DFT results

Within r²SCAN+rVV10, amorphous As11Ge11Se78 (remark: a learned potential made the glass) is found to have a mean Born effective charge (BEC) on arsenic atoms of 1.64 e, a mean Born effective charge (BEC) on germanium atoms of 2.39 e and a mean Born effective charge (BEC) on selenium atoms of -0.57 e.